Q: What does GGA-PBEsol give for ZnGa2STe2Se [P1] (remark: doubtful)?
A: The total (electronic + ionic) dielectric constant is 12.3.

Task: estimate the GGA-PBEsol result for SrZn2InGa [I4mm].
Answer: electrical resistivity at 300 K 17.6 micro-ohm cm

Q: What does HSE give for SrIrCoB2 (strontium iridium cobalt boride) [I-4m2] (remark: without LO-TO splitting)?
A: The maximum zone-center phonon frequency (no LO-TO splitting) is 693 cm-1.

Q: What does PET-OMat-S (machine-learned potential) give for Ti2Mo2C3 (titanium molybdenum carbide) [C2/m]?
A: The average volume per atom is 11.4 Å³ per atom.

Q: What does r²SCAN give for intermetallic Ca2Zn3 [Immm]?
A: The average volume per atom is 22.4 Å³ per atom.

Q: What does HSE give for intermetallic YNiBi [P63/mmc]?
A: The theoretical energy band gap is 0.00 eV.

Task: estimate the GGA-PBEsol result for Rh2PdZn3 [P4/mmm].
Answer: ab-plane ρ × λ 10.08 10⁻¹⁶ Ω m², ρλ product along [001] 13.98 10⁻¹⁶ Ω m², ν_H 0.319, longitudinal sound speed in the polycrystalline material 5.256 km/s, polycrystalline transverse sound velocity 2.708 km/s and Debye temperature from elastic constants 381.1 K

Task: estimate the DFT-LDA result for KCaP (potassium calcium phosphide) [P4/nmm].
Answer: theoretical energy band gap 0.65 eV

Q: What does r²SCAN give for SnGe5Si2 [P3m1]?
A: The average volume per atom is 23.5 Å³ per atom.

Task: estimate the GGA-PBEsol result for Ru2Ni [C2/c].
Answer: frequency of the lowest Γ-point optical mode (negative values denote imaginary frequencies) 145.8 cm-1, dimensionless electron–phonon coupling λ_el-ph 0.397 and electron MFP at 300 K 4.217 nm

Q: What does GGA-PBEsol give for BeZnTe2 (beryllium zinc telluride) [Pmn21]?
A: The longitudinal sound speed in the polycrystalline material is 4.179 km/s, the polycrystalline transverse sound velocity is 2.370 km/s and the Debye temperature from elastic constants is 268.7 K.

Task: estimate the MACE-MPA-0+D3(BJ) (machine-learned potential) result for CsCuSe [Cmcm] (+2.4% uniaxial strain along [100], other dimensions held).
Answer: frequency of the lowest Γ-point optical mode (negative values denote imaginary frequencies) 19.18 cm-1

Q: What does PET-OMat-S+D3(BJ) (machine-learned potential) give for YScIn2N4 [C2/m]?
A: The average volume per atom is 12.7 Å³ per atom.

Task: estimate the HSE result for PbGe2Si5 [Pmm2].
Answer: enthalpy of formation 0.17 eV/atom

Task: estimate the r2SCAN+D4 result for Ca2O2BrCl [C2/m] (remark: doubtful: it includes the strain energy of another functional's geometry).
Answer: enthalpy of formation -2.40 eV/atom

Task: estimate the r²SCAN result for RbSiH2 [C2] (+2% biaxial strain in the (100) plane) (remark: doubtful: two programs disagree under PBEsol).
Answer: lattice parameter along the a axis 11.72 Å